Computed values

WC gives Al3As2P in Imm2, No. 44 a calculated smallest direct gap of 1.464 eV.
LDA predicts that ordered AgTa0.5Nb0.5O3 in R-3, No. 148 has a calculated smallest direct gap of 1.477 eV.
PBEsol gives ordered Ge0.5Si0.5O2 in I-4, No. 82 a calculated smallest direct gap of 4.803 eV.
HSE06@PBE predicts that LiTe2Y in R-3m, No. 166 has a calculated smallest direct gap of 2.986 eV.